Calculations on an As-on-Ga antisite defect next to substitutional C on the As site in zincblende gallium(III) arsenide (F-43m, no. 216) (charge +1, C3v symmetry, local vibrational mode: the 2nd highest of 2, mainly a stretch of As-C) with HSE06 at r²SCAN's lattice yield a harmonic wavenumber (64-site cell, one k-point) of 504 cm-1.

With PBEsol, we obtain for the band of the bend of OH bonded to Si (mixed with the Si-O stretch of OH bonded to Si; the lower in wavenumber of 2 such; one mode per cell) at the reacting site before the step O-H* + O-SiH3* → (O)2SiH2* + H2 (earlier: SiH3(NiPr2) binds at O-H and loses NiPr2 as HNiPr2) on amorphous SiO2 with a surface OH density of 4.1 nm⁻² (1.5 nm² cell) (remark: such values missed their lab check in r2SCAN+rVV10; one small patch, and a learned potential made the glass) a harmonic wavenumber of 980 cm-1.

Calculations on the band of the O-H stretch of weakly hydrogen-bonded OH bonded to two Al (the 3rd highest in wavenumber of 3 such; one mode per cell) at the reacting site after the step Ru(dmbd)(CO)3 → Ru(dmbd)(CO)2* + CO (dmbd = 2,3-dimethylbutadiene) on α-Al2O3(0001) (hydroxylated, bridging OH: 15.3 nm⁻²) (1.4 nm² cell) with rev-vdW-DF2 (remark: such values missed their lab check in r2SCAN+rVV10; the product may have lower forms) yield a harmonic wavenumber of 3570 cm-1.

Calculations on the band of the rock of CH3 bonded to Sn (the lower in wavenumber of 2 such; 3 modes per cell) at the reacting site before the step O-SnMe3* + H2O → O-SnMe2(OH)* + CH4 (earlier: SnMe4 binds at O-H and loses Me as CH4) on amorphous InGaZnO4 with 6.9 OH per nm² (1.2 nm² cell) with rev-vdW-DF2 (remark: such values missed their lab check in r2SCAN+rVV10; one small patch, and a learned potential made the glass) yield a harmonic wavenumber (intensity-weighted mean) of 704 cm-1.

With rev-vdW-DF2, we obtain for the band of the bend of OH bonded to Hf and two Zr (mixed with the bend of OH bonded to two Zr; the higher in wavenumber of 2 such; one mode per cell) at the reacting site after the step O-H* + HfCl4 → O-HfCl3* + HCl on hydroxylated m-ZrO2(001) (7.5 μ-OH per nm²) (1.1 nm² cell) (remark: such values missed their lab check in r2SCAN+rVV10; the product may have lower forms) a harmonic wavenumber of 758 cm-1.

With rev-vdW-DF2, we obtain for the band of the bend of CH bonded to two C and Pt (the 4th highest in wavenumber of 5 such; 3 modes per cell) at the reacting site after the step Pt(MeCp)Me3 → C9H15Pt* + H* (Pt(MeCp)Me3 dissociates at a C-H bond of the ring's methyl) on Ru(0001), with a quarter layer of O in hcp hollows (2×2) (1.0 nm² cell) (remark: such values missed their lab check in r2SCAN+rVV10; the product may have lower forms) a harmonic wavenumber (intensity-weighted mean) of 881 cm-1.

With PBEsol, we obtain for substitutional N on the S site in molybdenite (molybdenum disulphide) (P6_3/mmc, no. 194) (2H polytype, at the measured lattice, charge -1, C3v symmetry, local vibrational mode: the highest of 3) a harmonic wavenumber of 572 cm-1.

With r2SCAN, we obtain for substitutional B on the Al site next to substitutional Ga on the Al site in 2H-aluminum nitride (charge 0, Cs symmetry, local vibrational mode: the only one, mainly a stretch of N-B, in a phonon gap) (remark: its lab check passed, but had no case like this) a harmonic wavenumber of 594 cm-1 and a harmonic wavenumber (¹⁰B in place of ¹¹B at the defect's B) of 600 cm-1.

With PBEsol, we obtain for the band of the symmetric Sn-H stretch of SnH3 bonded to Ge (one mode per cell) at the reacting site after the step SnH4(g) → SnH3* + H* (at neighbouring atoms of two dimers in one row (bare Ge and bare Ge)) on clean Si(001)-2×1 (2.4 nm² cell) (remark: the product may have lower forms) a harmonic wavenumber of 1862 cm-1.

Calculations on the band of the Mo-Cl stretch of Cl bonded to Mo (one mode per cell) at the reacting site after the step MoO2Cl2 → MoO2Cl* + Cl* on bare InP(110) surface with no adsorbates (1.5 nm² cell) with r²SCAN+rVV10 (remark: the product may have lower forms) yield a harmonic wavenumber of 450 cm-1.

With RPBE at r²SCAN's lattice, we obtain for Ca on Ga's site next to Si on Ga's site in β-Ga2O3 (C2/m) (charge 0, at a 6-fold site of Ga and a 4-fold site of Ga, C1 symmetry, local vibrational mode: the 3rd highest of 4, mainly a stretch of O-Si) (remark: its lab check passed, but had no case like this; may lie within the host's longitudinal optical band) a harmonic wavenumber of 840 cm-1.

Calculations on the band of the bend of NH bonded to two Si (mixed with the antisymmetric Si-N stretch of NH bonded to two Si; one mode per cell) at the reacting site after the step O-H* + SiMe3(NMe2) → O-SiMe3* + HNMe2 on β-Si3N4(0001) with OH and NH coverages of 6.0 and 6.0 nm⁻² (1.5 nm² cell) with PBEsol (remark: such values missed their lab check in r2SCAN+rVV10; the product may have lower forms) yield a harmonic wavenumber of 1137 cm-1.

With rev-vdW-DF2, we obtain for the band of the rock of CH3 bonded to Al (the lower in wavenumber of 2 such; one mode per cell) at the reacting site after the step AlMe3 → AlMe2* + Me* on clean (110) surface of molybdenum (1.1 nm² cell) (remark: such values missed their lab check in r2SCAN+rVV10; the product may have lower forms) a harmonic wavenumber of 599 cm-1.

With PBEsol, we obtain for the band of the bend of OH bonded to three Hf (mixed with the bend of OH bonded to two Hf; the lower in wavenumber of 2 such; one mode per cell) at the reacting site before the step O-H* + O-HfCl3* → (O)2HfCl2* + HCl (earlier: HfCl4 binds at O-H and loses Cl as HCl; one surface proton had also moved) on hydroxylated m-HfO2(001) (7.6 μ-OH per nm²) (1.1 nm² cell) (remark: such values missed their lab check in r2SCAN+rVV10; less sure, as it couples to atoms that were held) a harmonic wavenumber of 616 cm-1.

With r2SCAN, we obtain for Al on Ti's site next to N on O's site in anatase TiO2 (I41/amd) (charge +4, C1 symmetry, local vibrational mode: the 4th highest of 4, mostly of atoms other than the defect's N and Al) (remark: its lab check passed, but had no case like this; the structure may be metastable in r2SCAN; may lie within the host's longitudinal optical band) a harmonic wavenumber of 897 cm-1.

Calculations on substitutional Zr on the Y site next to H at an interstitial site in cubic yttria (Ia-3, no. 206) (charge -1, C1 symmetry, local vibrational mode: the 3rd highest of 3) with PBEsol at r²SCAN's lattice yield a harmonic wavenumber of 932 cm-1.